## AlMg2AgTe4 [I-42m, no. 121], substitutional Sb on the Te site (SbTe)
r2SCAN+rVV10, against HSE06's band edges results
EA − EV: 1.19 eV
deepest defect energy level (above the VBM or below the CBM, whichever is closer): 1.19 eV

## ordered CuIn0.5Ga0.5TeSe [C2, no. 5], interstitial S (S_i)
r2SCAN+rVV10, against HSE06's band edges results
EA − EV: 0.94 eV
deepest defect energy level (above the VBM or below the CBM, whichever is closer): 0.03 eV